Calculated properties

* Sc17Cu18YO36 (P-3m1, no. 164): r²SCANh calculated band gap Eg 3.4 eV
* ordered CuIn0.5Al0.5Se0.5S1.5 (P1, no. 1), neutral copper vacancy defect (Vac_Cu): r²SCAN change in total supercell magnetisation on introducing a vacancy 0.00 μ_B
* BaSn3O4 (P-62c): r²SCAN+rVV10 density 6.10 g/cm^3, ΔE vs. competing phases 48 meV atom⁻¹, cohesive energy of the solid 4.92 eV per atom
* PdCuAsSe2 (Cmc2_1, no. 36): r²SCANh ΔHf -0.3 eV per atom